r2SCAN molecular dynamics predicts that the recoil ejection of Mo from the surface of (100)-oriented molybdenum with 10.1 × 10¹⁴ fluorine atoms/cm² added to its bare surface (surface-normal outward recoil, E_r = 9.609 eV, Mo with 9 Mo-Mo / 2 Mo-F bonds to the surface, 1.43 Å below the topmost atom, lateral cell 0.79 nm², 0 K, one trajectory) has a force pulling the Mo back (at 13.73 fs) of 5.99 eV/Å, a force pulling the Mo back (at 26.35 fs) of 3.02 eV/Å, a force pulling the Mo back (at 43.23 fs) of 0.52 eV/Å, a force pulling the Mo back (at 61.49 fs) of 0.81 eV/Å, a force pulling the Mo back (at 77.41 fs) of 1.46 eV/Å and a force pulling the Mo back (at 97.03 fs) of 1.63 eV/Å.